Computed values

Si, substitutional tantalum
functional: DFT-HSE06
highest stable charge: 1 e
lowest stable charge: -1 e

Zn2SnO4 (P4122), interstitial Na
functional: DFT-HSE06
remark: a lower state may be missing; this method missed its lab check
highest stable charge: 1 e
lowest stable charge: 0.00 e

alpha-As2Te3, magnesium at an interstitial site
functional: r²SCAN+rVV10 with HSE06 band edges
remark: a further charge may be stable; a lower state may be missing; this method missed its lab check
highest stable charge: 2 e

Ti adatom on the S side of free-standing monolayer Janus 2H-MoSSe
functional: DFT-HSE06
highest stable charge: 2 e
lowest stable charge: 0.00 e

AlAs, carbon atom occupying an arsenic lattice site
functional: DD-RSH-CAM
remark: this method missed its lab check
highest stable charge: 0.00 e
lowest stable charge: -1 e

rhombohedral LaAlO3 (R-3c), hydrogen atom occupying an oxygen lattice site
functional: DFT-HSE06
remark: a further charge may be stable; this method missed its lab check
highest stable charge: 1 e
lowest stable charge: 0.00 e

alpha-Si3N4 (P31c), interstitial B
functional: DD-RSH-CAM
remark: a lower state may be missing; a further charge may be stable; this method missed its lab check
highest stable charge: 3 e

cubic Y2O3 (Ia-3), iridium atom occupying an yttrium lattice site, at the 8a Wyckoff position with 6 O nearest neighbours, average distance 2.28 Å
functional: DD-RSH-CAM
highest stable charge: 3 e
lowest stable charge: -2 e

adsorbed Ti atom on suspended monolayer SnS with the puckered, black-phosphorus-like structure
functional: DFT-HSE06
remark: a further charge may be stable
highest stable charge: 2 e
lowest stable charge: -1 e

GeAsSe (Pnna), interstitial O
functional: DD-RSH-CAM
remark: a lower state may be missing; a further charge may be stable; this method missed its lab check
highest stable charge: 0.00 e
lowest stable charge: -2 e

ZrO2 (Pca21), Y on Zr's site
functional: r²SCAN with HSE06 band edges
remark: the carriers may be the host's own; a charge may not be stable; this method missed its lab check
highest stable charge: 1 e

tetragonal perovskite BaTiO3, tantalum atom occupying a barium lattice site
functional: r²SCAN with HSE06 band edges
remark: the perfect host is probably unstable at 0 K; a further charge may be stable
highest stable charge: 3 e
lowest stable charge: 1 e

zinc-blende GeSi (F-43m), interstitial Ta
functional: DFT-HSE06
remark: a lower state may be missing; a charge may not be stable; this method missed its lab check
highest stable charge: 2 e

wurtzite CdSe (P63mc), F on Se's site
functional: DFT-HSE06
remark: this method missed its lab check
highest stable charge: 1 e
lowest stable charge: 0.00 e

Cu2O (Pn-3m), cadmium atom occupying a copper lattice site
functional: DFT-HSE06
remark: this method missed its lab check
highest stable charge: 1 e

ZnSe, iron at an interstitial site
functional: DD-RSH-CAM
remark: a lower state may be missing; a further charge may be stable; this method missed its lab check
highest stable charge: 2 e
lowest stable charge: 0.00 e